Calculated properties

At the HSE06 hybrid DFT level, the (010) surface of Sr3Fe2O5 (space group Immm) (5.7 Å film) shows a net magnetic moment μ of 0.73 μ_B/atom.